Formula  Symmetry  Theory  Remark  Formation enthalpy [eV per atom]
AlGa$_4$In$_3$Sb$_8$  R3m, rhombohedral  GGA-PBE  doubtful: it includes the strain energy of another functional's geometry  -0.10
ZrTa2  I4/mmm  GGA-PBEsol  -  0.09